* OH adsorbed on α-cristobalite SiO₂(101) with 4.9 Si-CH₃ per nm², molecular adsorption, coverage 0.61 nm⁻²: r2SCAN+rVV10 (remark: at best metastable, as a reacted form is lower in r2SCAN+rVV10) E_def(surface) 0.03 eV, adsorbate preparation energy 0.01 eV, interaction energy (E_int) of the distorted fragments, adsorbate and surface -0.42 eV, dispersion component of the adsorption energy from the nonlocal correlation functional -0.11 eV, change in zero-point energy upon adsorption 0.05 eV, highest normal-mode wavenumber of the adsorbate in the harmonic approximation 3624 cm⁻¹